Formula; Symmetry; Case; measured; Functional; Remark; Result
tetragonal CsSr2SbO; P4/mmm; -; -; MACE-MPA-0 (machine-learned potential); without LO-TO splitting; ω_max(Γ) 292 cm^-1
tetragonal V4NbGe4; I4/m; -; -; GGA-PBEsol; without LO-TO splitting; ω_max(Γ) 285 cm^-1
monoclinic HfSe2IBr; C2; -; -; rVV10; -; electron effective mass m* 0.57 m0
monoclinic ScMo5; C2/m; -; -; r²SCAN; -; "cell parameter a 10.16 angstrom; b 3.178 angstrom; unit-cell parameter c 6.366 angstrom; mass per unit volume 8.942 g/cc; avg. NN distance rNN 2.709 angstrom; β (conventional cell) 108.5 °"
CaCo2O6; P-31m; +2.25% uniaxial strain along [11-20], other dimensions held; -; GGA-PBEsol; -; lowest zone-center optical phonon frequency (negative if imaginary) 170.5 cm^-1
tetragonal ScTiAuGa; P4mm; -; -; HSE; -; ΔEf -0.53 eV per atom
tetragonal Hf4Si2AsPTe4; I-42m; -; -; r²SCAN; doubtful: it includes the strain energy of another functional's geometry; ΔEf -0.86 eV per atom
rhombohedral CsBa2O6At; R-3; -; -; HISS; -; bulk modulus B 47 GPa
In2Al3As3Sb2; R3m; -; -; LDA; doubtful: it includes the strain energy of another functional's geometry; ΔEf -0.20 eV per atom
trigonal RbRhTe2; P-3m1; -; -; LAK; -; computed Eg^dir 1.284 eV
trigonal Zr3SSeTe4; P3m1; (0001) biaxial strain, ε = +2%; -; HSE03+SOC; -; density of states N(E) averaged over approximately EF ± 0.2 eV 0.111 states/eV per atom
rhombohedral Pb4MgSe2Te3; R3m; -; -; r²SCAN; without LO-TO splitting; ω_max(Γ) 210 cm^-1
orthorhombic Ga2O3; Pbcn; uniaxial strain ε = -1% along [001]; unstrained Ga2O3 (C2/m): band gap = 4.8 eV (approximate); GW (G0W0 from r2SCAN); -; computed band gap 4.67 eV
In2Al5As4P3; R3m; -; -; r²SCAN; -; lowest zone-center optical phonon frequency (negative if imaginary) 36.90 cm^-1
InSn2Sb; R3m; -; -; r²SCAN; -; "density of states N(E) averaged over approximately EF ± 0.2 eV 0.505 states/eV per atom; mean carrier speed at the Fermi energy 9.277 10⁵ m/s; direction-averaged Drude plasma frequency 7.129 eV; free-carrier plasma energy in the ab plane 6.352 eV; unscreened plasma frequency along c 8.473 eV; product of resistivity and electron mean free path, averaged over directions 11.28 10⁻¹⁶ Ω m²"
monoclinic Pd10ZnHg; C2/m; -; -; rev-vdW-DF2; doubtful: it includes the strain energy of another functional's geometry; ΔEf -0.15 eV per atom
trigonal PtCu3Ag2; P-3m1; same cell size and shape as NiCu3Ag2; -; LDA; -; density of states N(E) averaged over approximately EF ± 0.2 eV 0.306 states/eV per atom
MgZn2SeTe2; P3m1; -; -; GGA-PBEsol; doubtful; static dielectric constant κ 10.6
orthorhombic TaRu5; Amm2; -; -; r²SCAN; -; computed band gap 0.00 eV
cubic RhAsSe; P213; -; -; MS-B86bl; -; atomic volume 17.6 A^3/atom
cubic InNiSb; F-43m; -; -; TM; -; computed band gap 0.00 eV
L12 FePd3; Pm-3m; -; ordered moment = 2.7 μB (Cu3Au type, for Fe); HSE; -; "density of states N(E) averaged over approximately EF ± 0.2 eV 0.328 states/eV per atom; near-EF spin polarization -51.91 %; maximum local spin moment 3.851 Bohr magnetons"
cubic LiAgTe; F-43m; -; -; HSEsol; -; computed Eg^dir 1.575 eV
trigonal Mg2SeTe; P3m1; shear strain of +6.75% between the [0001] and [1-100] directions; -; GGA-PBEsol; -; "strain energy 4.568 meV/atom; shear stress component 0.718 GPa"